Simulation summary

compound & system & method & remark & E_B(O 1s) − ⟨E_B(O 1s, defect-free film)⟩ [eV] \\
\hline
a-InGaZnO4 (cooling rate 3 K/ps) & O atom (neighbours Ga at 1.93 Å (which has 4 O), Zn at 1.93 Å (4 O), In at 2.10 Å (5 O), Zn at 2.34 Å (5 O); H at 2.04 Å; 1.78 Å from the defect) at an O vacancy holding one H (charge -1; as H on metal; the missing O was bonded to 1 In, 1 Ga and 2 Zn; nearest metals Ga at 1.2 Å, Ga at 1.7 Å, Ga at 2.8 Å, Zn at 3.0 Å and In at 3.3 Å) & LAK ΔSCF on r2SCAN geometries & not checked against measurements; a learned potential made the glass; it may ionize in a larger cell; metals trap two of the electrons, and in HSE06 such forms are almost never as stable as charge +1; without the cell's charged background, about 0.2 eV higher per unit of positive charge & -0.80 \\